DFT results

When the etch step (*O)Si(CH3)3 + HF(g) + NH3(g) → *OH + NH3(g) + SiF(CH3)3(g) (HF breaking the last Si-O back bond, with NH3 as the proton's relay) on α-cristobalite SiO2(101) with 4.9 single silanols per nm² (1.63 nm² cell) is calculated with HSE06-D3(BJ)//r²SCAN+rVV10 (remark: not checked against measurements), the co-adsorption energy of both molecules before reaction (negative if bound) is -1.54 eV and the reaction energy (from the separated reactants to the separated products, at the best site found) is -0.01 eV. We ran ωB97M-V//r²SCAN+rVV10 on the etch step (*Si)3SiF + HF(g) + NH3(g) → (*Si)2SiF2 + *SiH + NH3(g) (HF breaking the Si-Si back bond, with NH3 as the proton's relay) on Si(111) with one H on each top Si atom (cell area 1.15 nm²) (remark: not checked against measurements) and found that its co-adsorption energy of both molecules before reaction (negative if bound) is -0.88 eV, its reaction energy (from the separated reactants to the separated products) is -0.66 eV, its reaction energy (from the separated reactants to the adsorbed products, before desorption) is -0.84 eV and its desorption energy of the gaseous product is 0.18 eV.